First-principles data

Formula; Symmetry; System; Method; Remark; Work function [eV]
TaNbFe4Al2(11-20); R-3m; 6.3 Å thick; optB88-vdW; doubtful; 4.44
ordered CoGe0.5Si0.5(100); P2_1; 18.1 Å thick; DFT (PBE); -; 4.51
AgCuAl(11-20); P3m1; 5.6 Å thick; DFT (PBEsol); -; 4.18
FeSn2 (iron distannide); I4/mcm; (101) slab, 8.1 Å thick; DFT (PBEsol); not the ground state; 4.22
Al (aluminum); -; slab model of the (311) surface, around 11 Å in thickness; MS2; -; 4.30
ordered CdS0.5Se0.5(110); P4/mmm; 8.3 Å thick; revPBE; -; 4.90
LaRu2P2(101); I4/mmm; 3.8 Å thick; r2SCAN+rVV10; -; 4.47
MoSi2 (molybdenum disilicide); -; slab model of the (001) surface, approx. thickness 8 Å, As instead of the outermost Si; rSCAN; -; 4.81